DFT results

Within PBEsol, hexagonal SrNiCuSi in #186 is found to have an elastic constant C33 of 117.4 GPa, an elastic constant C44 of 18.23 GPa, a Poisson's ratio (Hill average) of 0.293, a longitudinal speed of sound in a polycrystal of 4.912 km/s, a transverse speed of sound in a polycrystal of 2.657 km/s and an elastic Debye temperature of 333.9 K.